DFT results

r2SCAN meta-GGA predicts that a Ga atom (bonded to 4 O; 3.37 Å from the defect) at interstitial H (charge -1; as a hydroxyl; nearest metals Ga at 2.3 Å, Zn at 2.4 Å, Zn at 2.5 Å, Zn at 2.6 Å and Zn at 2.6 Å) in a-In–Ga–Zn–O with cation ratio In:Ga:Zn = 1:3:6 (remark: not checked against measurements; a learned potential made the glass; metals trap two of the electrons, and in HSE06 such forms are almost never as stable as charge +1; includes a lasting rearrangement of the glass; without the cell's charged background, about 0.2 eV higher per unit of positive charge; with the core hole its sign may differ) has a Ga 1s binding energy shift in the initial-state approximation, relative to the Ga mean in the pristine film of -0.02 eV and an initial-state ΔBE(Ga 1s) vs. the same atom without the defect of -0.34 eV.
r2SCAN meta-GGA gives a Ga atom (bonded to 4 O; 3.44 Å from the defect) at an O vacancy holding one H (charge -1; as H on metal; the missing O was bonded to 2 In and 1 Zn; nearest metals In at 1.8 Å, In at 1.8 Å, Zn at 2.0 Å, Ga at 3.0 Å and Ga at 3.4 Å) in InGaZnO4 quenched into the amorphous state at 3 K ps⁻¹ (remark: not checked against measurements; a learned potential made the glass; metals trap two of the electrons, and in HSE06 such forms are almost never as stable as charge +1; without the cell's charged background, about 0.2 eV higher per unit of positive charge; with the core hole its sign may differ) a Ga 1s binding energy shift in the initial-state approximation, relative to the Ga mean in the pristine film of -0.04 eV and an initial-state ΔBE(Ga 1s) vs. the same atom without the defect of -0.04 eV.
r2SCAN meta-GGA predicts that a Ga atom (bonded to 5 O; 3.84 Å from the defect) at an O vacancy holding one H (charge +1; as H on metal; the missing O was bonded to 1 Ga and 3 Zn; nearest metals Ga at 1.7 Å, Zn at 2.1 Å, Zn at 2.1 Å, Zn at 2.3 Å and Ga at 3.0 Å) in a-In–Ga–Zn–O with cation ratio In:Ga:Zn = 1:3:2 (remark: not checked against measurements; a learned potential made the glass; without the cell's charged background, about 0.2 eV higher per unit of positive charge; with the core hole its sign may differ) has a Ga 1s binding energy shift in the initial-state approximation, relative to the Ga mean in the pristine film of 0.09 eV and an initial-state ΔBE(Ga 1s) vs. the same atom without the defect of 0.12 eV.
r2SCAN meta-GGA gives a Ga atom (bonded to 4 O; 3.73 Å from the defect) at an O vacancy (charge 0; the missing O was bonded to 3 Ga; nearest metals Ga at 1.3 Å, Ga at 1.8 Å, Ga at 1.9 Å, Ga at 3.2 Å and Ga at 3.4 Å) in Ga2O3 (amorphous) (remark: not checked against measurements; a learned potential made the glass; includes a lasting rearrangement of the glass; with the core hole its sign may differ) a Ga 1s binding energy shift in the initial-state approximation, relative to the Ga mean in the pristine film of -0.55 eV and an initial-state ΔBE(Ga 1s) vs. the same atom without the defect of -0.39 eV.